First-principles data

MoRh (R-3m), +2% biaxial strain in the (0001) plane, other dimensions held by PET-OMAD-S (machine-learned potential) -> minimum optical phonon frequency ω$_{min}$ at the Γ point (imaginary modes negative) 109.3 1/cm
Cd$_{5}$HgS$_{2}$Se$_{4}$ (No. 156) by HSE06@PBE -> computed direct band gap 1.044 eV
NbTi$_{3}$O$_{8}$ (No. 12), -2.4% (001) biaxial strain by DFT-PBE -> magnetic moment per atom 0.00 μB/atom
chalcopyrite copper aluminum diselenide (No. 122), +1.5% (001) biaxial strain by DFT-HSE06 -> computed direct band gap 2.195 eV [observed: unstrained CuAlSe2 (I-42d): band gap 2.7 eV]
Mn$_{2}$PtPd$_{3}$Ni$_{6}$ (No. 25) by DFT-PBE -> mass density 10.44 g/cm3, mean NN distance 2.580 Å, cell parameter a 3.688 Å, lattice parameter b 3.733 Å, lattice constant c 11.28 Å, mean bond length between the Mn site and its 12 nearest neighbours 2.625 Å
CdSnS$_{2}$ (No. 166) by DFT-PBE -> E$_{f}$ -0.51 eV/atom
CdHgZnS$_{3}$ (No. 156), +1% (0001) biaxial strain by Stillinger-Weber (force field) -> minimum optical phonon frequency ω$_{min}$ at the Γ point (imaginary modes negative) 57.28 1/cm
nickel(II) bromide, nanosheet, uniaxial ΔL/L$_{0}$ = +1% along the in-plane direction orthogonal to a shortest lattice vector by DFT-PBEsol -> mean NN distance 2.498 Å, height difference Δz between the highest and lowest atoms 2.754 Å, minimum distance from Ni to its nearest neighbors 2.498 Å, distance from Ni to its farthest first-shell neighbor 2.509 Å, lateral strain ε$_{lat}$ (in-plane) -0.276 %
cuprite (copper(I) oxide), uniaxially strained by +1.5% along [111] by DFT-HSE06 -> computed direct band gap 2.042 eV [observed: unstrained Cu2O (cuprite, Pn-3m): band gap 2.2 eV]
B$_{3}$NPAs (No. 156) by PET-OMAD-S (machine-learned potential) -> bulk modulus K 177 GPa
Sc$_{2}$Ge$_{2}$Se$_{5}$, nanosheet, isotropic in-plane strain of -1% by DFT-HSE06 -> computed energy band gap 1.22 eV
BaSrCd4Si4 (Cm), +1% biaxial strain in the (001) plane by DFT-PBEsol -> ΔE vs. the undeformed cell 1.606 meV/atom, average in-plane stress (tensile positive) 1.173 GPa